First-principles data

Crystal	Symmetry	Case	Functional	Remark	Result
BaMn2P2	I4/mmm	at 300 K	r2SCAN	-	intragrain lattice thermal conductivity along a for a grain size of 100 nm 4.9 W/m·K; b-axis lattice thermal conductivity of a single 100 nm grain 4.9 W/m·K; lattice contribution to the thermal conductivity along c within one grain of size 100 nm 1.9 W/m·K
ordered Hg0.25Cd0.75S	P-43m, cubic	mobile holes (h⁺)	HSE06+SOC	-	S at carrier concentration 1e+18 cm⁻³ and T = 900 K 730 μV K⁻¹; S at carrier concentration 1e+19 cm⁻³ and T = 900 K 532 μV K⁻¹; S at carrier concentration 1e+20 cm⁻³ and T = 900 K 335 μV K⁻¹; S at carrier concentration 1e+21 cm⁻³ and T = 900 K 154 μV K⁻¹
GaSrBaGeN	P21/m, monoclinic	-	HSE06+SOC	-	undoped electrical conductivity over relaxation time along the best-conducting direction at room temperature 0.0064 ×10¹⁸ per Ω m s; undoped electrical conductivity over relaxation time along the best-conducting direction at 600 K 0.61 ×10¹⁸ per Ω m s; undoped electrical conductivity over relaxation time along the best-conducting direction at 900 K 3.5 ×10¹⁸ per Ω m s; electrical conductivity divided by relaxation time (undoped, second-best conducting axis, 300 K) 0.0015 ×10¹⁸ per Ω m s; electrical conductivity divided by relaxation time (undoped, second-best conducting axis, 600 K) 0.14 ×10¹⁸ per Ω m s; electrical conductivity divided by relaxation time (undoped, second-best conducting axis, 900 K) 0.74 ×10¹⁸ per Ω m s
Ir3HfSc2	P4/mmm, tetragonal	Ir 4f core-level photoemission, reference: iridium, in space group 225	r2SCAN	-	binding energy with respect to EF 60.31 eV; shift in binding energy -0.49 eV; initial-state contribution to the binding energy shift -0.61 eV; relaxation contribution to the binding energy shift 0.12 eV
ordered MoTe1.5Se0.5	P3m1, trigonal	mobile holes (h⁺)	r2SCAN+SOC	The undoped crystal's own electrons and holes change the coefficient by 10 μV/K or more up to 10¹⁸ per cm³ at 600 K and up to 10¹⁹ at 900 K, and the second set's often at heavier doping and lower temperature too. Those values, of which some even have their sign reversed, hang on the gap, and on giving electrons and holes the same relaxation time. r2SCAN usually makes a gap too narrow. HSE06 gives these bands a gap of 0.94 eV	S at carrier concentration 1e+18 cm⁻³ and T = 300 K 570 μV K⁻¹; S at carrier concentration 1e+19 cm⁻³ and T = 300 K 373 μV K⁻¹; S at carrier concentration 1e+20 cm⁻³ and T = 300 K 183 μV K⁻¹; S at carrier concentration 1e+21 cm⁻³ and T = 300 K 39 μV K⁻¹
calcium metatantalate	C2/m, monoclinic	for T = 300 K	r2SCAN	-	intragrain lattice thermal conductivity along a for a grain size of 100 nm 4.0 W/m·K; b-axis lattice thermal conductivity of a single 100 nm grain 8.4 W/m·K; lattice contribution to the thermal conductivity along c within one grain of size 100 nm 3.0 W/m·K
Mg3PtO8B2	C2/m, monoclinic	-	r2SCAN	-	B–O nearest-neighbor distance 1.34 Å; Pt–O nearest-neighbor distance 2.02 Å; Mg–O nearest-neighbor distance 2.03 Å
PbFCl-type lead fluoride iodide	-	mobile holes (h⁺)	HSE06+SOC	-	maximum PF/τ at room temperature 13 ×10¹⁰ W/(m K² s); maximum PF/τ at 600 K 29 ×10¹⁰ W/(m K² s); maximum PF/τ at 900 K 45 ×10¹⁰ W/(m K² s)